Sb$_{2}$VZr$_{6}$ (space group P31m), indium dopant on an antimony site (In$_{Sb}$), substituted fraction x = 1/6 by PBEsol -> DOS within ~0.4 eV of E$_{F}$ 0.904 states/eV per atom
Ag2CuInS4 (space group I-4), neutral Ag vacancy (site 2 of 2), 32-atom cell by r2SCAN-L -> DOS within ~0.4 eV of E$_{F}$ 0.724 states/eV per atom
AlZnZr$_{2}$ (space group I4/mmm) by HSE06 -> DOS within ~0.4 eV of E$_{F}$ 0.603 states/eV per atom
AuBiIn (space group P3m1), (11-20) facet, d$_{slab}$ = 7.0 Å by PBEsol -> specific surface energy 0.60 J/m²